Calculated properties

DFT-r2SCAN run on Ba₃CaPt (R3m) finished: total solar absorptance of a smooth, flat surface = 51 %, localised surface plasmon Q factor (−ε1/ε2) for 633 nm light = 0.35, reflectance R at λ = 633 nm = 49 %, daylight transmittance at a film thickness of 10 nm = 53 %, 633 nm reflectivity contrast between light polarizations = 2 points, plasma frequency anisotropy ωp,mid/ωp,max along the principal axes = 1
DFT-r2SCAN run on La3Ni2Ge2P (R-3m) finished: ρ = 6.45 g/cm^3, ΔE vs. competing phases = 28 meV/atom, cohesive energy of the solid = 5.03 eV atom⁻¹, DOS(EF) = 0.78 per eV per atom